compound  space group  system  functional  result
NiSi₂P₃  Imm2  (100) surface, 5.2 Å slab  DFT (LDA)  density of states within about 0.2 eV of the Fermi level 0.502 states/eV per atom
Co₂Pt₂Cu  Imm2  (110) surface, 8.5 Å slab  PET-OMat-S (machine-learned potential)  surface energy 1.61 J/m²
Cu₂CdSiTe₃S  Pc  -  DFT (r2SCAN)  hole mass (harmonic mean over directions) 0.342 m_e; energy of mixing from Cu2CdSiS4 and Cu2CdSiTe4 in the Pmn21 structure 27.03 meV/atom
CaZn₃Al  I4mm  (100) surface, 10.4 Å slab  hybrid DFT (HSE06)  calculated band gap 0.00 eV